First-principles data

orthorhombic KSr2USe5 (space group Immm) was studied in r2SCAN+rVV10 shifted to the HSE06 gap, where its n_∞ equals 2.41, its ε_∞ equals 5.80, its n(589 nm) equals 3.00, its optical birefringence (λ → ∞) equals 0.106, its birefringence Δn at 589 nm equals 0.191 and its photon energy hν at the 1 per micron onset of direct absorption equals 1.58 eV. Within r2SCAN shifted to the HSE06 gap with spin–orbit coupling, tetragonal Rb2PbI2F2 (space group I4/mmm) is found to have a n_∞ of 1.94, an ε_∞ of 3.76, a n(589 nm) of 2.04, an optical birefringence (λ → ∞) of 0.357, a birefringence Δn at 589 nm of 0.474 and an Abbe no. of 11. rhombohedral MgCdTe2 (space group R3m) was studied in r2SCAN+rVV10 shifted to the HSE06 gap, where its n_∞ equals 2.46, its ε_∞ equals 6.05, its n(589 nm) equals 2.72, its optical birefringence (λ → ∞) equals 0.007, its birefringence Δn at 589 nm equals 0.048 and its photon energy hν at the 1 per micron onset of direct absorption equals 2.26 eV. CsTlF3 (space group Fm-3m) was studied in r2SCAN shifted to the HSE06 gap, where its n_∞ equals 1.69, its ε_∞ equals 2.86, its n(589 nm) equals 1.74, its Abbe no. equals 16, its photon energy hν at the 1 per micron onset of direct absorption equals 3.90 eV and its calculated optical absorption onset relative to E_g equals 0.57 eV. ZnGaAlTe2Se2 (space group P1) was studied in r2SCAN+rVV10 shifted to the HSE06 gap, where its n_∞ equals 2.69, its ε_∞ equals 7.25, its n(589 nm) equals 2.96, its optical birefringence (λ → ∞) equals 0.055, its birefringence Δn at 589 nm equals 0.103 and its photon energy hν at the 1 per micron onset of direct absorption equals 2.65 eV. Within r2SCAN+rVV10 shifted to the HSE06 gap, monoclinic Na2LiGdI6 (space group C2) is found to have a n_∞ of 1.90, an ε_∞ of 3.60, a n(589 nm) of 1.95, an optical birefringence (λ → ∞) of 0.015, a birefringence Δn at 589 nm of 0.018 and an Abbe no. of 26. triclinic C12H12N2Te2 (space group P-1) was studied in r2SCAN+rVV10 shifted to the HSE06 gap, where its n_∞ equals 2.02, its ε_∞ equals 4.08, its n(589 nm) equals 2.21, its optical birefringence (λ → ∞) equals 0.525, its birefringence Δn at 589 nm equals 0.633 and its photon energy hν at the 1 per micron onset of direct absorption equals 2.16 eV. Within r2SCAN shifted to the HSE06 gap with spin–orbit coupling, orthorhombic K4AtBr3 (space group Cmmm) is found to have a n_∞ of 1.68, an ε_∞ of 2.82, a n(589 nm) of 1.72, an optical birefringence (λ → ∞) of 0.003, a birefringence Δn at 589 nm of 0.004 and an Abbe no. of 26. monoclinic CrMoO4Cl (space group C2/m) was studied in r2SCAN+U shifted to the HSE06 gap, where its n_∞ equals 2.03, its ε_∞ equals 4.13, its n(589 nm) equals 2.10, its optical birefringence (λ → ∞) equals 0.032, its birefringence Δn at 589 nm equals 0.033 and its Abbe no. equals 21. rhombohedral BaSrNBr (space group R3m) was studied in r2SCAN+rVV10 shifted to the HSE06 gap, where its n_∞ equals 2.21, its ε_∞ equals 4.90, its n(589 nm) equals 2.36, its optical birefringence (λ → ∞) equals 0.024, its birefringence Δn at 589 nm equals 0.042 and its Abbe no. equals 9.1. Within r2SCAN shifted to the HSE06 gap, monoclinic Ca2N2S (space group C2/c) is found to have a n_∞ of 2.41, an ε_∞ of 5.80, a n(589 nm) of 3.19, an optical birefringence (λ → ∞) of 0.612, a birefringence Δn at 589 nm of 2.017 and a photon energy hν at the 1 per micron onset of direct absorption of 1.82 eV. α-NaCuPO4 was studied in r2SCAN shifted to the HSE06 gap, where its n_∞ equals 1.67, its ε_∞ equals 2.80, its n(589 nm) equals 1.71, its optical birefringence (λ → ∞) equals 0.046, its birefringence Δn at 589 nm equals 0.053 and its Abbe no. equals 28.